Calculations on monoclinic Ga3AlN2P2 (Cm, no. 8) (uniaxial strain ∥ [010]: +0.75%) with r²SCAN yield an energy relative to the unstrained structure of 0.544 meV/atom and a uniaxial stress σ (positive in tension) of 1.516 GPa.
With SG4, we obtain for tetragonal Ba2HfS2Se2 (I4/mmm, no. 139) (ε_biax = +2.4% in the (001) plane) an energy relative to the unstrained structure of 13.40 meV/atom and an average in-plane stress (tensile positive) of 3.088 GPa.
Calculations on rhombohedral CdZn3O4 (R3m, no. 160) (ε_biax = -2.4% in the (11-20) plane) with r2SCAN+D3(BJ)-ATM yield an energy relative to the unstrained structure of 8.169 meV/atom and an average in-plane stress (tensile positive) of -4.068 GPa.
Calculations on monoclinic Ca2VAsO7 (Cm, no. 8) (uniaxial strain ∥ [100]: +1%) with PET-MAD-S 1.6 (machine-learned potential) yield an energy relative to the unstrained structure of 0.476 meV/atom and a uniaxial stress σ (positive in tension) of 1.055 GPa.
With LDA, we obtain for cubic CsRbV2N4 (F-43m, no. 216) (uniaxial strain ∥ [110]: +2%) an energy relative to the unstrained structure of 2.483 meV/atom and a uniaxial stress σ (positive in tension) of 2.309 GPa.
Calculations on InN (F-43m) (+2% uniaxial strain along [110]) with PBEsol yield an energy relative to the unstrained structure of 2.524 meV/atom and a uniaxial stress σ (positive in tension) of 2.766 GPa.
With SCAN, we obtain for Rb2Ga2SiGe (P-6m2) (+1% biaxial strain in the (0001) plane) an energy relative to the unstrained structure of 2.112 meV/atom and an average in-plane stress (tensile positive) of 1.233 GPa.
Calculations on tetragonal AgCd2AlTe4 (I-42m, no. 121) (ε_biax = +3% in the (001) plane) with PBEsol yield an energy relative to the unstrained structure of 7.339 meV/atom and an average in-plane stress (tensile positive) of 1.199 GPa.
Calculations on tetragonal SrCu2O2 (I41/amd, no. 141) (ε_biax = +1% in the (001) plane) with PBEsol yield an energy relative to the unstrained structure of 0.671 meV/atom and an average in-plane stress (tensile positive) of 0.931 GPa.
Calculations on hexagonal TiSi2C3 (P63mc, no. 186) (uniaxial strain ∥ [0001]: +1%) with SOGGA11 yield an energy relative to the unstrained structure of 1.339 meV/atom and a uniaxial stress σ (positive in tension) of 3.893 GPa.
With PET-OMat-S (machine-learned potential), we obtain for chalcopyrite MgSiN2 (uniaxial strain ∥ [110]: +1.5%) an energy relative to the unstrained structure of 1.541 meV/atom and a uniaxial stress σ (positive in tension) of 2.953 GPa.
With r²SCAN, we obtain for tetragonal SrHfO3 (I4/mcm) (+1% biaxial strain in the (001) plane) an energy relative to the unstrained structure of 2.678 meV/atom and an average in-plane stress (tensile positive) of 3.087 GPa.
Calculations on trigonal CdZnSeTe (P3m1, no. 156) (ε_biax = -1.5% in the (0001) plane) with r²SCAN yield an energy relative to the unstrained structure of 3.632 meV/atom and an average in-plane stress (tensile positive) of -1.377 GPa.
Calculations on chalcopyrite CuBS2 (uniaxial strain ∥ [110]: +0.5%) with LDA yield an energy relative to the unstrained structure of 0.183 meV/atom and a uniaxial stress σ (positive in tension) of 0.993 GPa.
With LDA, we obtain for delafossite AgAlO2 (R-3m) (+1% biaxial strain in the (0001) plane) an energy relative to the unstrained structure of 2.204 meV/atom and an average in-plane stress (tensile positive) of 3.764 GPa.
With AM05, we obtain for 2H-SiC (P63mc, no. 186) ([11-20]–[1-100] shear strain: +1.2%) an energy relative to the unstrained structure of 0.911 meV/atom and a tangential stress of 2.358 GPa.
Calculations on orthorhombic Ga2BP3 (Cmc21, no. 36) (uniaxial strain ∥ [010]: -0.75%) with PET-OMAD-S (machine-learned potential) yield an energy relative to the unstrained structure of 0.465 meV/atom and a uniaxial stress σ (positive in tension) of -1.219 GPa.
With PET-OMat-S (machine-learned potential), we obtain for cubic CaAgRhH6 (F-43m, no. 216) (uniaxial strain ∥ [001]: -1.5%) an energy relative to the unstrained structure of 0.455 meV/atom and a uniaxial stress σ (positive in tension) of -1.017 GPa.
Calculations on chalcopyrite ZnGeN2 (ε_biax = +1% in the (001) plane) with LDA yield an energy relative to the unstrained structure of 1.643 meV/atom and an average in-plane stress (tensile positive) of 2.329 GPa.
With GFN1-xTB (tight binding), we obtain for monoclinic InGaAl2P4 (Cm, no. 8) (ε_biax = -1.5% in the (001) plane) an energy relative to the unstrained structure of 3.820 meV/atom and an average in-plane stress (tensile positive) of -1.822 GPa.
Calculations on wurtzite CdO (uniaxial strain ∥ [1-100]: +1%) with r²SCAN yield an energy relative to the unstrained structure of 0.270 meV/atom and a uniaxial stress σ (positive in tension) of 0.477 GPa.
Calculations on tetragonal RbAuC2 (P4/mmm, no. 123) (uniaxial strain ∥ [001]: -4.5%) with PET-OMat-S+D3(BJ) (machine-learned potential) yield an energy relative to the unstrained structure of 70.79 meV/atom and a uniaxial stress σ (positive in tension) of -21.08 GPa.
With rSCAN, we obtain for half-Heusler HfPtGe (+3.6% [001] uniaxial strain, lateral dimensions fixed) an energy relative to the unstrained structure of 16.25 meV/atom and a uniaxial stress σ (positive in tension) of 7.308 GPa.
Calculations on tetragonal LaRh2Si2N (I4/mmm, no. 139) (ε_biax = +4.5% in the (100) plane) with PET-OMAD-S (machine-learned potential) yield an energy relative to the unstrained structure of 46.28 meV/atom and an average in-plane stress (tensile positive) of 10.34 GPa.